* silver pyrosulfate (Ag<sub>2</sub>S<sub>2</sub>O<sub>7</sub>) in #12: r2SCAN effective mass of electrons 0.47 m0